{"compound": "2×1 reconstruction of Si(100) with one NH2 and one H coadsorbed on each dimer and NH2 at the same end of every dimer in a row", "system": "(cyclopentadienyl)tris(dimethylamido)hafnium adsorbed, 1.18 nm² supercell", "method": "transition-state theory on r2SCAN+rVV10", "remark": "not checked against measurements", "Arrhenius activation energy of molecular desorption (250 °C) [eV]": 0.66, "log10 of the prefactor of molecular desorption in s⁻¹ (250 °C)": 19.3, "log10 of the rate constant of molecular desorption in s⁻¹ (150 °C)": 11.4, "log10 of the rate constant of molecular desorption in s⁻¹ (250 °C)": 13.0}
{"compound": "clean TiN(100)", "system": "reaction [C2H5S]* + Ru(tmm)(CO)3 → [C2H5S]Ru(tmm)(CO)2* + CO (Ru(tmm)(CO)3 = tricarbonyl(trimethylenemethane)ruthenium) at a full inhibitor layer of diethyl disulfide (bound by Et2S2 → 2 C2H5S*; 2.8 per nm²), less one molecule per cell,, A = 1.78 nm², P = 10 Pa", "method": "transition-state theory on optB88-vdW//r2SCAN+rVV10", "remark": "not checked against measurements; a higher saddle may lie on the way; from a constrained structure, not a true saddle; with estimated vibrations", "Arrhenius activation energy of the reaction from the adsorbed state (250 °C) [eV]": 2.59, "log10 of the rate constant of the reaction from the adsorbed state in s⁻¹ (250 °C)": -11.9, "log10 of the reaction probability per collision (250 °C)": -20.9}
{"compound": "amorphous HfO2 with 6.7 OH per nm²", "system": "reaction O-H* + HfCpCl3 → O-Hf(C5H5)Cl2* + HCl (HfCpCl3 = trichloro(cyclopentadienyl)hafnium) at a full inhibitor layer of acetylacetone (enol) (bound by Hacac + OH* → C5H7O2* + H2O; 3.3 per nm²), less one molecule per cell,, 1.19 nm² cell", "method": "HSE06-D3(BJ)//r2SCAN+rVV10", "remark": "not checked against measurements; from a constrained structure, not a true saddle; one patch of a glass that a learned potential made; the inhibitors move aside, over an unknown barrier; the true top may be higher", "transition-state energy (relative to the separated reactants) [eV]": 0.25, "activation barrier (from the adsorbed state) [eV]": 0.90, "shift of the transition-state energy by the inhibitor (inhibited less uninhibited surface, each at its best site) [eV]": 1.66}
{"compound": "clean copper (111) surface", "system": "reaction Ru(chd)(CO)3 → Ru(chd)(CO)2* + CO* (Ru(chd)(CO)3 = tricarbonyl(1,3-cyclohexadiene)ruthenium) at a full inhibitor layer of acetylacetone (enol) (bound by Hacac → C5H7O2* + ½ H2; 2.7 per nm²), less one molecule per cell,, 1.48 nm² supercell", "method": "optB88-vdW//r2SCAN+rVV10", "remark": "not checked against measurements; the inhibitors move aside, over an unknown barrier", "transition-state energy (relative to the separated reactants) [eV]": -0.41, "activation barrier (from the adsorbed state) [eV]": 0.66, "shift of the transition-state energy by the inhibitor (inhibited less uninhibited surface, each at its best site) [eV]": 0.08, "reaction energy (from the separated reactants to the adsorbed products) [eV]": -1.19}
{"compound": "OH-terminated amorphous SiO2 (4.1 OH nm⁻²)", "system": "reaction [C8H17O3P]H* + MoO2Cl2 → [C8H17O3P]MoO2Cl* + HCl at a full inhibitor layer of octylphosphonic acid (bound by OctPO3H2 + OH* → PC8H18O3* + H2O; 4.1 per nm²), 1.45 nm² supercell", "method": "optB88-vdW//r2SCAN+rVV10", "remark": "not checked against measurements; an unconfirmed saddle; one patch of a glass that a learned potential made; the slab has a lower form", "transition-state energy (relative to the separated reactants) [eV]": 0.32, "activation barrier (from the adsorbed state) [eV]": 0.96}
{"compound": "bare C54-TiSi2(001) slab", "system": "reaction Hf(NMe2)4 → Hf(NMe2)3* + NMe2* (Hf(NMe2)4 = tetrakis(dimethylamido)hafnium) at a full inhibitor layer of acetic acid (bound by AcOH → C2H3O2* + H*; 3.2 per nm²), less one molecule per cell,, A = 1.57 nm², P = 10 Pa", "method": "transition-state theory on r2SCAN+rVV10", "remark": "not checked against measurements; a higher saddle may lie on the way; no saddle was found; the product can fall back, so it assumes a further step that takes 1 s; the products lie above the transition state; the slab has a lower form; with estimated vibrations", "log10 of the net rate per site in s⁻¹, ignoring competing reactions (150 °C)": -27.8, "log10 of the net rate per site in s⁻¹, ignoring competing reactions (250 °C)": -22.2}
{"compound": "H-terminated Si0.5Ge0.5(100)-(2×1) (one H per dimer atom)", "system": "reaction Si-H* + B2H6 → Si-B2H5* + H2, 1.22 nm² supercell", "method": "HSE06-D3(BJ)//r2SCAN+rVV10", "remark": "r2SCAN+rVV10 missed its lab check on barriers; an approximate top, which may be no true saddle; one random arrangement of the alloy", "activation barrier (from the adsorbed state) [eV]": 1.61, "transition-state energy (relative to the separated reactants) [eV]": 1.33}
{"compound": "clean tungsten (110) surface", "system": "Mo(CO)6 adsorbed on a full inhibitor layer of (dimethylamino)dimethyl(octyl)silane (bound by SiMe2(nOct)(NMe2) → SiC11H26N* + CH3*; 1.3 per nm²), 1.48 nm² supercell", "method": "optB88-vdW//r2SCAN+rVV10", "remark": "not checked against measurements; it binds more strongly between the inhibitors", "molecular adsorption energy (negative if bound) [eV]": -0.84}
{"compound": "amorphous Si3N4 with surface densities of 4.3 NH2 and 4.3 NH per nm²", "system": "tris(methylcyclopentadienyl)yttrium adsorbed, 1.16 nm² supercell", "method": "optB88-vdW//r2SCAN+rVV10", "remark": "not checked against measurements; one patch of a glass that a learned potential made; the reference surface relaxed to a lower form; the slab has a lower form", "molecular adsorption energy (negative if bound) [eV]": -1.72}
{"compound": "amorphous Al2O3 with 7.2 OH per nm², carrying the product of O-H* + RuCpEt(CO)2 → O-RuEt(CO)2* + CpH", "system": "reaction RuEt(CO)2* + H2 → RuH(CO)2* + C2H6, A = 1.11 nm², P = 10 Pa", "method": "transition-state theory on ωB97M-V//r2SCAN+rVV10", "remark": "not checked against measurements; a higher saddle may lie on the way; one patch of a glass that a learned potential made; the precursor's own reaction is doubtful; the slab has a lower form", "log10 of the net rate per site in s⁻¹, ignoring competing reactions (150 °C)": -2.7, "log10 of the net rate per site in s⁻¹, ignoring competing reactions (250 °C)": -1.8, "log10 of the net rate per site in s⁻¹, ignoring competing reactions (350 °C)": -1.1, "log10 of the net rate per site in s⁻¹, ignoring competing reactions (450 °C)": -0.6}
{"compound": "amorphous Ta2O5 at 4.7 OH per nm² with surface O-MoO2Br* formed via O-H* + MoO2Br2 → O-MoO2Br* + HBr", "system": "reaction MoO2Br* + H2 → MoHO2* + HBr, A = 1.27 nm², P = 10 Pa", "method": "transition-state theory on r2SCAN+rVV10", "remark": "not checked against measurements; one patch of a glass that a learned potential made; the adsorbed and transition states count from slightly different forms of the surface; the precursor's own reaction is doubtful; the slab has a lower form", "Arrhenius activation energy of the reaction from the adsorbed state (250 °C) [eV]": 1.47, "log10 of the prefactor of the reaction from the adsorbed state in s⁻¹ (250 °C)": 9.9, "log10 of the rate constant of the reaction from the adsorbed state in s⁻¹ (250 °C)": -4.3}
{"compound": "OH-terminated amorphous TiO2 (4.1 OH nm⁻²)", "system": "reaction Ru(acac)2(CO)2 → Ru(acac)(CO)2* + acac* (Ru(acac)2(CO)2 = bis(acetylacetonato)dicarbonylruthenium), A = 1.46 nm², P = 10 Pa", "method": "transition-state theory on r2SCAN+rVV10", "remark": "this method missed its lab check on sticking probabilities; a lower, reacted state exists; one patch of a glass that a learned potential made; the saddle may be that of another motion", "Arrhenius activation energy of the reaction from the adsorbed state (250 °C) [eV]": 0.62, "log10 of the prefactor of the reaction from the adsorbed state in s⁻¹ (250 °C)": 13.2, "log10 of the rate constant of the reaction from the adsorbed state in s⁻¹ (250 °C)": 7.3, "log10 of the reverse rate constant in s⁻¹ (250 °C)": 10.5, "log10 of the forward rate per site in s⁻¹, ignoring the reverse reaction (250 °C)": 2.6}
{"compound": "Mo native oxide, modeled as a-MoO3 with 4.1 OH/nm²", "system": "reaction O-[C4H12NSi]* + MoO2Cl2 → O-MoOCl2(O[C4H12NSi])* at a full inhibitor layer of bis(dimethylamino)dimethylsilane (bound by SiMe2(NMe2)2 + H* → SiC4H12N* + C2H7N; 2.0 per nm²), 1.46 nm² supercell", "method": "HSE06-D3(BJ)//r2SCAN+rVV10", "remark": "not checked against measurements; one patch of a glass that a learned potential made", "transition-state energy (relative to the separated reactants) [eV]": 1.10, "activation barrier (from the adsorbed state) [eV]": 1.86, "reaction energy (from the separated reactants to the adsorbed products) [eV]": -0.46}
{"compound": "disordered RuO2/Ru(0001) with 3.8 OH nm⁻², a stand-in for ruthenium's native oxide", "system": "reaction O-H* + Ru(EtCp)2 → O-Ru(EtCp)* + EtCpH (Ru(EtCp)2 = bis(ethylcyclopentadienyl)ruthenium) at a full inhibitor layer of pyridine (bound by pyridine → pyridine*; 1.9 per nm²), A = 1.57 nm², P = 10 Pa", "method": "transition-state theory on r2SCAN+rVV10", "remark": "not checked against measurements; an unconfirmed saddle; one patch of a glass that a learned potential made; the reference layer relaxed to a lower form; the separated products may be too high; with estimated vibrations", "log10 of the net rate per site in s⁻¹, ignoring competing reactions (150 °C)": -9.0, "log10 of the net rate per site in s⁻¹, ignoring competing reactions (250 °C)": -7.6, "log10 of the net rate per site in s⁻¹, ignoring competing reactions (350 °C)": -6.7}
{"compound": "clean ruthenium (0001) surface", "system": "reaction Ru(tmm)(CO)3 → C7H5O3Ru* + H* (by C-H scission; Ru(tmm)(CO)3 = tricarbonyl(trimethylenemethane)ruthenium) at a full inhibitor layer of phenol (bound by phenol → C6H5O* + ½ H2; 2.5 per nm²), A = 1.57 nm², P = 10 Pa", "method": "transition-state theory on rev-vdW-DF2//r2SCAN+rVV10", "remark": "not checked against measurements; with estimated vibrations", "log10 of the rate constant of the reaction from the adsorbed state in s⁻¹ (250 °C)": -7.9}
{"compound": "clean p(2×2)-reconstructed Ge(100) surface with asymmetric dimers", "system": "Si3H8 adsorbed, 1.28 nm² supercell", "method": "optB88-vdW//r2SCAN+rVV10", "remark": "not checked against measurements", "molecular adsorption energy (negative if bound) [eV]": -0.68}